Computed values

Crystal  Space group  Theory  Result
Y7Ni5In6Ge3  P-6  r2SCAN  V$_{zz}$(Ge) 10.7 ×10²¹ V/m²; Ge quadrupolar asymmetry parameter η$_Q$ 0.14; abs(C$_Q$) for Ge 50.6 MHz; highest NQR transition frequency for Ge 8.43 MHz
Y$_3$NiAg$_2$In$_3$  #189  r2SCAN  V$_{zz}$(Ag) 8.14 ×10²¹ V/m²; Ag quadrupolar asymmetry parameter η$_Q$ 0.00; V$_{zz}$(In) -4.54 ×10²¹ V/m²; In quadrupolar asymmetry parameter η$_Q$ 0.64; abs(C$_Q$) for In 84.7 MHz; highest NQR transition frequency for In 13.6 MHz
AgBiFe2O6(O2)  P1  r²SCAN+U  V$_{zz}$(Ag) 7.09 ×10²¹ V/m²; Ag quadrupolar asymmetry parameter η$_Q$ 0.64; V$_{zz}$(Bi) -19.6 ×10²¹ V/m²; Bi quadrupolar asymmetry parameter η$_Q$ 0.92; abs(C$_Q$) for Bi 200 MHz; highest NQR transition frequency for Bi 30.9 MHz
PuI$_2$F  #160  r²SCAN+rVV10  V$_{zz}$(F) -6.78 ×10²¹ V/m²; F quadrupolar asymmetry parameter η$_Q$ 0.00
K$_3$In$_5$Se$_8$  #89  r²SCAN+rVV10  V$_{zz}$(Se) -21.6 ×10²¹ V/m²; Se quadrupolar asymmetry parameter η$_Q$ 0.43
NaNiPaSe$_3$  #63  r2SCAN  V$_{zz}$(Na) 0.25 ×10²¹ V/m²; Na quadrupolar asymmetry parameter η$_Q$ 0.67; abs(C$_Q$) for Na 0.634 MHz; highest NQR transition frequency for Na 0.340 MHz; V$_{zz}$(Ni) 2.27 ×10²¹ V/m²; Ni quadrupolar asymmetry parameter η$_Q$ 0.44
TlPdTe  C2/m  r²SCAN+rVV10  V$_{zz}$(Tl) 11.2 ×10²¹ V/m²; Tl quadrupolar asymmetry parameter η$_Q$ 0.72; V$_{zz}$(Te) -14.3 ×10²¹ V/m²; Te quadrupolar asymmetry parameter η$_Q$ 0.88
CsLuMnSe$_3$  #63  r²SCAN+rVV10  V$_{zz}$(Cs) 6.74 ×10²¹ V/m²; Cs quadrupolar asymmetry parameter η$_Q$ 0.27; abs(C$_Q$) for Cs 0.559 MHz; highest NQR transition frequency for Cs 0.119 MHz; V$_{zz}$(Lu) 8.13 ×10²¹ V/m²; Lu quadrupolar asymmetry parameter η$_Q$ 0.35
KAg$_2$AlF$_6$  #148  r2SCAN  V$_{zz}$(Al) 0.016 ×10²¹ V/m²; Al quadrupolar asymmetry parameter η$_Q$ 0.00; abs(C$_Q$) for Al 0.056 MHz; highest NQR transition frequency for Al 0.017 MHz; V$_{zz}$(F) 6.04 ×10²¹ V/m²; F quadrupolar asymmetry parameter η$_Q$ 0.29
BaPt2Al  R-3m  r2SCAN  V$_{zz}$(Ba) -15.7 ×10²¹ V/m²; Ba quadrupolar asymmetry parameter η$_Q$ 0.00; abs(C$_Q$) for Ba 89.5 MHz; highest NQR transition frequency for Ba 44.7 MHz; V$_{zz}$(Al) 3.42 ×10²¹ V/m²; Al quadrupolar asymmetry parameter η$_Q$ 0.00
cubic HoCu₄Ag  F-43m, #216  r2SCAN  V$_{zz}$(Ho) 0.00 ×10²¹ V/m²; V$_{zz}$(Cu) -3.96 ×10²¹ V/m²; Cu quadrupolar asymmetry parameter η$_Q$ 0.00; abs(C$_Q$) for Cu 21.1 MHz; highest NQR transition frequency for Cu 10.5 MHz; V$_{zz}$(Ag) 0.00 ×10²¹ V/m²
Zr$_2$NiSb  #11  r2SCAN  V$_{zz}$(Ni) -3.04 ×10²¹ V/m²; Ni quadrupolar asymmetry parameter η$_Q$ 0.04; abs(C$_Q$) for Ni 11.9 MHz; highest NQR transition frequency for Ni 5.96 MHz; V$_{zz}$(Sb) -2.28 ×10²¹ V/m²; Sb quadrupolar asymmetry parameter η$_Q$ 0.85
ScMgFe$_4$  #216  r2SCAN  V$_{zz}$(Sc) 0.00 ×10²¹ V/m²; V$_{zz}$(Mg) 0.00 ×10²¹ V/m²; V$_{zz}$(Fe) -8.03 ×10²¹ V/m²; Fe quadrupolar asymmetry parameter η$_Q$ 0.00
Ra2HfSe2S2  I4/mmm  r²SCAN+rVV10  V$_{zz}$(Ra) -1.24 ×10²¹ V/m²; Ra quadrupolar asymmetry parameter η$_Q$ 0.00; V$_{zz}$(Hf) 2.92 ×10²¹ V/m²; Hf quadrupolar asymmetry parameter η$_Q$ 0.00; abs(C$_Q$) for Hf 238 MHz; highest NQR transition frequency for Hf 50.9 MHz
VFeCo4Ga2  R-3m  r2SCAN  V$_{zz}$(Ga) -0.97 ×10²¹ V/m²; Ga quadrupolar asymmetry parameter η$_Q$ 0.00; abs(C$_Q$) for Ga 4.00 MHz; highest NQR transition frequency for Ga 2.00 MHz
Ba2RhAg  Amm2  r2SCAN  V$_{zz}$(Rh) 3.58 ×10²¹ V/m²; Rh quadrupolar asymmetry parameter η$_Q$ 0.68; V$_{zz}$(Ag) -10.7 ×10²¹ V/m²; Ag quadrupolar asymmetry parameter η$_Q$ 0.95
ZrP2O7  Pnnm  r2SCAN  V$_{zz}$(Zr) 1.32 ×10²¹ V/m²; Zr quadrupolar asymmetry parameter η$_Q$ 0.83; abs(C$_Q$) for Zr 5.62 MHz; highest NQR transition frequency for Zr 1.53 MHz; V$_{zz}$(P) 5.39 ×10²¹ V/m²; P quadrupolar asymmetry parameter η$_Q$ 0.05
BaP$_4$Te$_2$  #62  r²SCAN+rVV10  V$_{zz}$(Ba) 2.86 ×10²¹ V/m²; Ba quadrupolar asymmetry parameter η$_Q$ 0.13; abs(C$_Q$) for Ba 16.3 MHz; highest NQR transition frequency for Ba 8.18 MHz
Sr$_2$Zn$_3$Sn$_5$  #72  r2SCAN  V$_{zz}$(Sr) -0.72 ×10²¹ V/m²; Sr quadrupolar asymmetry parameter η$_Q$ 0.82; abs(C$_Q$) for Sr 5.28 MHz; highest NQR transition frequency for Sr 0.830 MHz
Ta$_4$SnGeC$_2$  #187  r2SCAN  V$_{zz}$(C) -0.03 ×10²¹ V/m²
EuLu$_2$Po$_4$  #10  r²SCAN+rVV10  V$_{zz}$(Eu) -4.20 ×10²¹ V/m²; Eu quadrupolar asymmetry parameter η$_Q$ 0.35; abs(C$_Q$) for Eu 91.6 MHz; highest NQR transition frequency for Eu 26.9 MHz
K$_3$CrBrF$_6$  #55  r²SCAN+U  V$_{zz}$(Cr) 10.6 ×10²¹ V/m²; Cr quadrupolar asymmetry parameter η$_Q$ 0.57; abs(C$_Q$) for Cr 38.3 MHz; highest NQR transition frequency for Cr 20.1 MHz; V$_{zz}$(Br) 0.42 ×10²¹ V/m²; Br quadrupolar asymmetry parameter η$_Q$ 0.97
WN$_2$ (tungsten dinitride)  #181  r2SCAN  V$_{zz}$(W) 1.70 ×10²¹ V/m²; W quadrupolar asymmetry parameter η$_Q$ 0.05; V$_{zz}$(N) -0.84 ×10²¹ V/m²; N quadrupolar asymmetry parameter η$_Q$ 0.13; abs(C$_Q$) for N 0.416 MHz; highest NQR transition frequency for N 0.325 MHz
La$_2$MgRhO$_6$  #2  r2SCAN  V$_{zz}$(La) 9.80 ×10²¹ V/m²; La quadrupolar asymmetry parameter η$_Q$ 0.82; abs(C$_Q$) for La 48.8 MHz; highest NQR transition frequency for La 9.70 MHz; V$_{zz}$(Mg) 0.35 ×10²¹ V/m²; Mg quadrupolar asymmetry parameter η$_Q$ 0.48
PbMnBr$_6$  #162  r²SCAN+U+rVV10  V$_{zz}$(Pb) -14.2 ×10²¹ V/m²; Pb quadrupolar asymmetry parameter η$_Q$ 0.00; V$_{zz}$(Mn) 0.087 ×10²¹ V/m²; Mn quadrupolar asymmetry parameter η$_Q$ 0.01; abs(C$_Q$) for Mn 0.696 MHz; highest NQR transition frequency for Mn 0.209 MHz
CaRhSn  #129  r2SCAN  V$_{zz}$(Ca) -0.59 ×10²¹ V/m²; Ca quadrupolar asymmetry parameter η$_Q$ 0.00; abs(C$_Q$) for Ca 0.582 MHz; highest NQR transition frequency for Ca 0.125 MHz; V$_{zz}$(Rh) -0.74 ×10²¹ V/m²; Rh quadrupolar asymmetry parameter η$_Q$ 0.00
C3H3InO6  P63  r²SCAN+rVV10  V$_{zz}$(In) 3.52 ×10²¹ V/m²; In quadrupolar asymmetry parameter η$_Q$ 0.34; abs(C$_Q$) for In 65.8 MHz; highest NQR transition frequency for In 10.9 MHz
ZrCuZn$_2$  #63  r2SCAN  V$_{zz}$(Zr) 1.62 ×10²¹ V/m²; Zr quadrupolar asymmetry parameter η$_Q$ 0.28; abs(C$_Q$) for Zr 6.88 MHz; highest NQR transition frequency for Zr 2.03 MHz; V$_{zz}$(Cu) 0.89 ×10²¹ V/m²; Cu quadrupolar asymmetry parameter η$_Q$ 0.94
Cu$_5$Zn  #12  r2SCAN  V$_{zz}$(Zn) 1.23 ×10²¹ V/m²; Zn quadrupolar asymmetry parameter η$_Q$ 0.09; abs(C$_Q$) for Zn 3.63 MHz; highest NQR transition frequency for Zn 1.09 MHz
ScZrP  #189  r2SCAN  V$_{zz}$(Sc) 0.43 ×10²¹ V/m²; Sc quadrupolar asymmetry parameter η$_Q$ 0.35; abs(C$_Q$) for Sc 2.29 MHz; highest NQR transition frequency for Sc 0.485 MHz; V$_{zz}$(Zr) -1.86 ×10²¹ V/m²; Zr quadrupolar asymmetry parameter η$_Q$ 0.48
CaRhPdAl$_5$  #44  r2SCAN  V$_{zz}$(Ca) 3.24 ×10²¹ V/m²; Ca quadrupolar asymmetry parameter η$_Q$ 0.22; abs(C$_Q$) for Ca 3.20 MHz; highest NQR transition frequency for Ca 0.681 MHz; V$_{zz}$(Rh) 3.32 ×10²¹ V/m²; Rh quadrupolar asymmetry parameter η$_Q$ 0.28
SrAgBi  #194  r²SCAN+rVV10  V$_{zz}$(Bi) -31.9 ×10²¹ V/m²; Bi quadrupolar asymmetry parameter η$_Q$ 0.00; abs(C$_Q$) for Bi 326 MHz; highest NQR transition frequency for Bi 54.3 MHz